Formula & Space group & Theory & Formation energy [eV atom⁻¹] \\
\hline
Sc$_3$AuBe$_3$Si$_2$ (scandium gold beryllium silicide) & P$\bar{6}$2m & r2SCAN & -0.63 \\
Pb$_2$HgBr$_6$ (lead mercury bromide) & P$\bar{1}$ & rev-vdW-DF2 & -0.73 \\